First-principles data

HexSH adsorbed on amorphous SiO2 with 2.1 OSiMe3 and 2.1 OH per nm², coverage 0.69 per nm², intact by ωB97M-V//r2SCAN+rVV10 (remark: not checked against measurements; one small patch, and a learned potential made the glass; the surface is metastable, as it has a lower form) => adsorption energy (negative if bound) -0.82 eV